DFT results

Formula & Space group & Functional & Maximum local moment m$_{max}$ [Bohr magnetons] & net magnetization [T] & Spin polarization ratio at the Fermi energy (absolute value) [%] & Energy gain of the FM state over the most stable alternative spin configuration [meV per magnetic atom] \\
\hline
YCeCSe & R3m & GGA-PBE & 0.44 & 0.08 & 45 & 1 \\
AgMgLa$_{2}$ & Fm-3m & r²SCAN & 0.13 & 0.06 & 26 & 5 \\